DFT-PBEsol predicts that orthorhombic Ba2Sr2Li3AgAs4 (space group Imm2) has a hole mass (harmonic mean over directions) of 0.389 m_e, a shear modulus (Hill average) of 32.23 GPa, a Young's modulus (Hill average) of 77.64 GPa, a highest zone-centre vibration of the computed cell of 412.9 cm⁻¹, an energy of mixing from Ba4Li3AgAs4 and Sr4Li3AgAs4 in the Imm2 structure of 7.856 meV/atom and a Poisson's ratio (Hill average) of 0.204. DFT-PBEsol predicts that rhombohedral CaB2GeO6 (space group R-3) (remark: doubtful) has a hole mass (harmonic mean over directions) of 2.979 m_e. r²SCAN+D3(BJ)-ATM gives monoclinic ordered Ti0.5Zr0.5S1.5Se0.5 (space group Cm) a hole mass (harmonic mean over directions) of 0.272 m_e. DFT-r2SCAN gives tetragonal MgAg2SiSe4 (space group I-4) a hole mass (harmonic mean over directions) of 0.991 m_e. DFT-r2SCAN predicts that triclinic BaAg2GeSSe3 (space group P1) has a hole mass (harmonic mean over directions) of 0.404 m_e. DFT-r2SCAN gives hexagonal ordered Mg0.5Cd0.5S0.5Se0.5 (space group P6_3mc) a hole mass (harmonic mean over directions) of 0.432 m_e. DFT-PBEsol gives cubic MgPbF6 (space group Fm-3m) (remark: doubtful) a hole mass (harmonic mean over directions) of 2.948 m_e. DFT-PBEsol gives tetragonal ordered Mg0.4Zn0.6O (space group I-4m2) a hole mass (harmonic mean over directions) of 0.908 m_e, a shear modulus (Hill average) of 41.58 GPa, a Young's modulus (Hill average) of 113.2 GPa, an elastic constant C11 of 214.5 GPa and an elastic constant C12 of 72.53 GPa. DFT (LDA) predicts that trigonal Ca2MnO3 (space group P-3m1) (remark: doubtful) has a hole mass (harmonic mean over directions) of 3.637 m_e. WC predicts that rhombohedral AgNaSn2I6 (space group R3) has a hole mass (harmonic mean over directions) of 0.532 m_e, a shear modulus (Hill average) of 4.34 GPa, a Young's modulus (Hill average) of 12.27 GPa, an elastic constant C11 of 26.14 GPa and an elastic constant C12 of 19.23 GPa. HSE06+D3(BJ) gives Ag2ThBr6 (space group P-31m) (remark: doubtful) a hole mass (harmonic mean over directions) of 1.044 m_e. MS0 predicts that KAuCl2 (space group P63/mmc) (remark: doubtful) has a hole mass (harmonic mean over directions) of 2.523 m_e.